Computed values

Q: What does rSCAN give for a sheet of InSe?
A: The hole effective mass mh* harmonically averaged over directions is 0.628 m₀.

Task: estimate the MS2 result for Sr2HfTiO6 [C2/m].
Answer: average electron effective mass 0.74 m₀